Computed values

Calculations on ordered GaTe0.5Se0.5 (No. 186) with PBE+D3(BJ) yield a lattice parameter along the a axis of 3.934 Å, a c-axis lattice parameter of 16.27 Å, a D_calc of 5.271 g cm⁻³, a mean nearest-neighbor separation of 2.512 Å, a shortest Se–X distance (X in the first shell) of 2.529 Å and a longest Se bond length in the first coordination shell of 2.529 Å.

With DFT (PBE), we obtain for SnSi2O6 (No. 21) a lattice parameter along the a axis of 5.235 Å, a unit cell dimension b of 9.613 Å, a c-axis lattice parameter of 5.909 Å, a D_calc of 3.025 g cm⁻³ and a mean nearest-neighbor separation of 1.660 Å.

Calculations on ordered Ga0.5Al0.5Sb (No. 156) with DFT-LDA yield a lattice parameter along the a axis of 4.295 Å, a c-axis lattice parameter of 7.083 Å, a D_calc of 4.993 g cm⁻³, a mean nearest-neighbor separation of 2.634 Å, a shortest Al–X distance (X in the first shell) of 2.639 Å and a longest Al bond length in the first coordination shell of 2.665 Å.

With r2SCAN meta-GGA, we obtain for Y2Sc3AlN6 (No. 8) a lattice parameter along the a axis of 14.38 Å, a unit cell dimension b of 3.246 Å, a c-axis lattice parameter of 6.484 Å, a D_calc of 4.774 g cm⁻³, a mean nearest-neighbor separation of 2.163 Å and a conventional unit-cell parameter β of 103.1 °.

Calculations on Re11MnC4 (No. 38) with DFT (PBE) yield a lattice parameter along the a axis of 15.13 Å, a unit cell dimension b of 2.792 Å and a c-axis lattice parameter of 9.247 Å.

With DFT (PBEsol), we obtain for NaLaO2 (No. 166) a lattice parameter along the a axis of 3.645 Å, a c-axis lattice parameter of 16.57 Å, a D_calc of 5.065 g cm⁻³ and a mean nearest-neighbor separation of 2.472 Å.

With DFT (PBEsol), we obtain for Zr3Nb3SnSb (No. 146) a lattice parameter along the a axis of 7.594 Å, a c-axis lattice parameter of 9.475 Å, a D_calc of 8.345 g cm⁻³, a mean nearest-neighbor separation of 2.771 Å, a shortest Sn–X distance (X in the first shell) of 2.997 Å and a longest Sn bond length in the first coordination shell of 3.052 Å.

With DFT-LDA, we obtain for SnPt3S4 (Pmmm) a lattice parameter along the a axis of 3.425 Å, a unit cell dimension b of 3.589 Å, a c-axis lattice parameter of 12.85 Å, a D_calc of 8.748 g cm⁻³ and a mean nearest-neighbor separation of 2.333 Å.